First-principles data

At the revTPSS level, C15 LaRu₂ (Fd3̄m, no. 227) shows a spin moment of La of 0.00 μB and a spin moment of Ru of 0.00 μB.